DFT results

r2SCAN+SOC predicts that the tetragonal AuZr3 (110) surface (space group P4/mmm) (slab thickness = 6.8 Å) has a surface energy of 1.7 J/m².
M05-2X gives Sb incorporated on the Se sublattice (SbSe) (site 4 of 5) in trigonal Hf4S3Se5 (space group P3m1) (substituted fraction x = 1/20) (remark: doubtful: a missing or small moment may come from starting with too little spin, or none) a calculated widest gap near the Fermi level of 0.273 eV, a calculated gap between filled and empty levels of 0.000 eV, a net spin moment of the cell of 0.000 μB and a largest spin moment on one atom of 0.000 μB.
r²SCAN predicts that the rhombohedral ZnPdSr2 (11-20) surface (space group R3m) (slab thickness = 8.8 Å) has a mean distance to the nearest neighbour of 2.803 Å, a distance between the film's outermost nuclei of 6.732 Å and a shortest distance between two atoms of 2.458 Å.
optPBE-vdW gives tetragonal CuSr2O2Cl2 (space group I4/mmm) a density of states within about 0.4 eV of the Fermi level of 0.133 states/eV per atom.
PET-OMat-S (machine-learned potential) gives triclinic Hg3Cd3S4Se2 (space group P1) a formation energy of -0.4 eV per atom.
r²SCAN gives monoclinic RuCa2Si2 (space group C2/m) a density of states within about 0.2 eV of the Fermi level of 0.483 states/eV per atom.
MACE-MPA-0 (machine-learned potential) predicts that the (11-20) surface of SrCa2Zn2Si2 (space group R-3m) (4.2 Å film) has a surface energy of 0.8 J/m².
WC gives the (001) surface of Ba2GeO4 (space group I4/mmm) (19.4 Å film) an ionization potential of 2.6 eV.
HSE06 gives Ge incorporated on the Se sublattice (GeSe) (site 2 of 3) in monoclinic ZrSe3 (space group P2_1/m) (substituted fraction x = 1/24) a calculated gap between filled and empty levels of 0.000 eV.
LDA gives orthorhombic Au2K8TeCl5 (space group Fmm2) (near pair) a calculated widest gap near the Fermi level of 1.319 eV and a calculated gap between filled and empty levels of 1.319 eV.
r²SCAN gives Au incorporated on the Mg sublattice (Au_Mg) (4-fold site) in rhombohedral V2MgO4 (space group R3m) (substituted fraction x = 1/4) a density of states within about 0.4 eV of the Fermi level of 0.353 states/eV per atom, a spin polarisation near the Fermi level of 99.99 %, a net spin moment of the cell of 15 μB and a largest spin moment on one atom of 1.671 μB.
HISS gives orthorhombic Rh2MgSi (space group Cmcm) a calculated band gap of 0.0 eV.
r²SCAN gives Ca incorporated on the Mg sublattice (CaMg) in tetragonal Ag2MgBa2 (space group P4/mbm) (substituted fraction x = 1/6) a lattice constant a of 8.619 Å, a lattice constant c of 4.611 Å, a mean distance from the doped site to its 4 nearest neighbours of 3.411 Å and a change in volume per atom of 1.496 %.
PBEsol predicts that the monoclinic Ag2Ca3Ba2 (001) surface (space group C2/m) (slab thickness = 8.8 Å) has a work function of 2.7 eV.
PBEsol predicts that the monoclinic ZnCd3S3Te (010) surface (space group Cm) (slab thickness = 4.1 Å) has an electron affinity of 3.5 eV.
HSE06 predicts that a neutral Sn vacancy (VSn) in monoclinic SnPbSSe (space group P2_1/m) (32-atom simulation cell) has a calculated widest gap near the Fermi level of 0.785 eV and a calculated gap between filled and empty levels of 0.000 eV.
r²SCAN gives rhombohedral AgNiF2 (space group R-3m) a largest spin moment on one atom of 1.712 μB and a mean Fermi velocity of 5.556 10⁵ m/s.
vdW-DF3-opt1 predicts that In incorporated on the Ti sublattice (InTi) in D022 Al3Ti (space group I4/mmm) (substituted fraction x = 1/16) (remark: doubtful: it includes the strain energy of another functional's geometry) has a substitution energy of 2.8 eV.
LDA+U predicts that a neutral Mn vacancy (VMn) in tetragonal MnYbSb2 (space group P4/nmm) (32-atom simulation cell) (remark: doubtful; 4f moments left out) has a net spin moment of the cell of 3.343 μB and a largest spin moment on one atom of 4.196 μB.
LDA gives a neutral Sn-on-Pb antisite defect (SnPb) in trigonal SnPb2S2Te (space group P-3m1) (24-atom supercell, elemental reference states) (remark: doubtful: it includes the strain energy of another functional's geometry) a formation energy of 0.1 eV.
PBEsol predicts that a (111) thin film of Pt6Cr2B (ca. 14 Å thick, in the ordered crystal's own setting, outermost Cr sites occupied by V) has a work function of 5.5 eV.
vdW-DF3-opt2 gives the zircon-type VScO4 (110) surface (space group I4_1/amd) (slab thickness = 7.2 Å) an ionization potential of 7.9 eV.
OFR2 predicts that a neutral Y interstitial in Y3ZrO (space group Pm-3m) (40-atom cell) has a density of states within about 0.4 eV of the Fermi level of 1.061 states/eV per atom.
WC gives a neutral Ag-on-Cu antisite (14-fold site) in Ag2Cu3Al8 (space group Cmmm) (26-atom cell) a density of states within about 0.4 eV of the Fermi level of 0.260 states/eV per atom.
PBEsol predicts that C substituting for B in Pd5Cu5B2 (space group F-43m) (1 in 4) has a substitution energy of 2.1 eV.
r²SCAN gives the (100) surface of Ta2Al3 (space group Fdd2) (9.1 Å film) a work function of 4.3 eV.
r²SCAN predicts that W substituting for Mn in Heusler Co2MnGa (space group Fm-3m) (1 in 8) has a density of states within about 0.4 eV of the Fermi level of 0.615 states/eV per atom, a spin polarisation near the Fermi level of 20.35 %, a net spin moment of the cell of 32.67 μB and a largest spin moment on one atom of 3.142 μB.
HSE06 predicts that a sheet of As2O3 has a calculated widest gap near the Fermi level of 5.087 eV and a calculated gap between filled and empty levels of 5.087 eV.
r²SCAN gives the orthorhombic Pt3Co (110) surface (space group Pmmm) (slab thickness = 6.6 Å) a mean distance to the nearest neighbour of 2.657 Å, a distance between the film's outermost nuclei of 4.557 Å and a shortest distance between two atoms of 2.593 Å.
HSE06 gives monoclinic Mo4V (space group C2/m) (remark: doubtful: it includes the strain energy of another functional's geometry) a formation energy of -0.1 eV per atom.
HSEsol gives a neutral Fe vacancy (VFe) in cubic NiFeSr2O6 (space group Fm-3m) (40-atom simulation cell) (remark: doubtful) a net spin moment of the cell of 15.38 μB.
r2SCAN+rVV10 gives the monoclinic Ni5Fe2 (110) surface (space group C2/c) (slab thickness = 8.0 Å) a density of states within about 0.2 eV of the Fermi level of 0.730 states/eV per atom, a spin polarisation near the Fermi level of -60.21 % and a largest spin moment on one atom of 3.197 μB.